Computed values

| crystal | symmetry | system | functional | surface energy [J/m2] |
|---|---|---|---|---|
| PdPt7 | Fm-3m | (211) surface | r2SCAN | 1.9 |
| hexagonal Lu (lutetium) | P63/mmc, hexagonal | (10-10) face | r2SCAN+rVV10 | 1.3 |